We ran B3LYP-D4/C-PCM with no outer waters on the [Bi(HO2)2(H2O)4]⁺ cation in water (roughly octahedral, singlet, ligand bound by 2 O, protonated at O ×2; ligand, in any protonation state: peroxide) and found that its shortest Bi–O(ligand) bond length is 2.215 Å, its longest bond length from Bi to the ligand's O is 2.221 Å, its shortest Bi–OH2 bond length is 2.463 Å and its longest Bi–OH2 bond length is 2.686 Å.